HfMoN2 (P-6m2, hexagonal), neutral N_{Mo}, periodic cell with 32 atoms
functional: r2SCAN meta-GGA
average outward relaxation of the first-neighbor shell around the defect: 0.257 Å
maximum host-atom displacement Δr_max: 0.866 Å

Mn6B2Si (Immm), neutral B vacancy (10-fold site), 36-atom cell
functional: r2SCAN meta-GGA
average outward relaxation of the first-neighbor shell around the defect: -0.038 Å
maximum host-atom displacement Δr_max: 0.163 Å

SeSi3Te3Y8 (R-3m, rhombohedral), neutral Vac_{Y} (6-fold site), periodic cell with 30 atoms
functional: r2SCAN meta-GGA
average outward relaxation of the first-neighbor shell around the defect: -0.059 Å
maximum host-atom displacement Δr_max: 0.130 Å

Hf4N5Sc (R-3m, rhombohedral), neutral Vac_{N} (site 3 of 3), periodic cell with 30 atoms
functional: r2SCAN meta-GGA
average outward relaxation of the first-neighbor shell around the defect: 0.068 Å
maximum host-atom displacement Δr_max: 0.091 Å